Within r2SCAN meta-GGA, BiHf₂₃O₄₈ in Imm2, orthorhombic is found to have a density of 10.45 g/cm^3 and an atomisation energy per atom of 7.59 eV atom⁻¹.
GeI₂ in Fddd, orthorhombic was studied in r2SCAN+rVV10, where its K0 equals 20 GPa.
Within r2SCAN meta-GGA, the YCu₄O₈(100) surface in P1̄, triclinic is found to have a vacuum work function of 6.95 eV.
V₁₂Co₈ZnSi₃ in R3̄m, rhombohedral was studied in r2SCAN meta-GGA (remark: the magnetic order is undecided), where its max. atomic moment equals 0.81 μB, its saturation magnetization equals 0.54 T, its magnitude of the spin polarization at the Fermi level equals 66 % and its energy of the lowest non-ferromagnetic order relative to the ferromagnetic state equals 0.0 meV per magnetic atom.
Within r2SCAN+rVV10, Cd₃Te₂Cl₂ in C2/c, monoclinic is found to have a calculated energy gap of 1.60 eV.
The (001) surface of Zn2ScTe4 in C2/m was studied in r2SCAN+rVV10, where its vacuum work function equals 6.21 eV.
Within r2SCAN meta-GGA, KNbTeO₆ in Ima2, orthorhombic is found to have a total magnetic moment per atom of 0.00 μB per atom.
Within r2SCAN+rVV10, Cs2Hf4Ti3C14Te6Se6 in P3 is found to have a density of 5.23 g/cm^3, an E_hull (compound itself excluded from the hull) of 97 meV per atom, an atomisation energy per atom of 5.91 eV atom⁻¹ and a density of states at the Fermi level of 0.26 per eV per atom.
Within r2SCAN meta-GGA, the Lu₃AlN(110) surface in Pm3̄m, cubic is found to have a vacuum work function of 2.85 eV.
CoAlGe in Pnma, orthorhombic was studied in r2SCAN meta-GGA, where its calculated energy gap equals 0.00 eV.
Within HSEsol, Ba₇Bi₈GeCl₄₀ in P2, monoclinic is found to have a calculated electronic band gap Eg with SOC included of 2.38 eV, a density of 3.53 g/cm^3 and an E_hull (compound itself excluded from the hull) of 85 meV per atom.
Within the study of a defect (r2SCAN, against HSE06's band edges), a hydrogen interstitial defect in famatinite In₀.₂₅Ga₀.₇₅As is found to have a mid-gap defect formation energy in the most favourable chemical-potential limit of 1.88 eV.
Within r2SCAN+rVV10, GeSb₂O₆ in P312, trigonal is found to have a K0 of 162 GPa.
In₄W₆N₉ in P6̄m2, hexagonal was studied in r2SCAN+rVV10, for its lowest face, where its surface energy γ equals 0.61 J m⁻² and its workfunction ϕ equals 3.25 eV.
WCoP in P-62m was studied in r2SCAN meta-GGA (remark: the magnetic order is undecided), where its max. atomic moment equals 0.09 μB, its saturation magnetization equals 0.03 T, its magnitude of the spin polarization at the Fermi level equals 14 % and its energy of the lowest non-ferromagnetic order relative to the ferromagnetic state equals 0.0 meV per magnetic atom.
Within r2SCAN meta-GGA, Ce₃CmO₈ in Pm3̄m, cubic is found to have a modulus of elasticity in shear of 74 GPa and an E of 197 GPa.